Computed values

When Co3 Mg1 Ni1 O8 (space group R-3m) is calculated with r2SCAN+U, the depth of the other spin channel's band edge below the valence band maximum is 0.48 eV and the spin splitting between the conduction band edges is 0.10 eV. When Ag2 Cu3 F8 (space group P-1) is calculated with r2SCAN+U, the depth of the other spin channel's band edge below the valence band maximum is 0.06 eV and the spin splitting between the conduction band edges is 0.74 eV. When K1 Se8 V5 (space group Cm) is calculated with r2SCAN meta-GGA, the depth of the other spin channel's band edge below the valence band maximum is 0.42 eV and the spin splitting between the conduction band edges is 0.49 eV. We ran r2SCAN+U on Fe1 Mg10 O11 (space group P-1) and found that its depth of the other spin channel's band edge below the valence band maximum is 0.90 eV and its spin splitting between the conduction band edges is 0.10 eV. When AgMgCrCl6 (space group P-31c) is calculated with r2SCAN+U, the depth of the other spin channel's band edge below the valence band maximum is 0.03 eV and the spin splitting between the conduction band edges is 1.22 eV. When Cl7 Po1 Ti3 (space group P3m1) is calculated with r2SCAN+U+rVV10, the depth of the other spin channel's band edge below the valence band maximum is 0.60 eV and the spin splitting between the conduction band edges is 0.54 eV. We ran r2SCAN+U on MgUF5 (space group C2/c) and found that its depth of the other spin channel's band edge below the valence band maximum is 5.69 eV and its spin splitting between the conduction band edges is 0.14 eV. We ran r2SCAN+U on Mn1 O4 Zn3 (space group Pmn21) and found that its depth of the other spin channel's band edge below the valence band maximum is 1.16 eV and its spin splitting between the conduction band edges is 0.37 eV.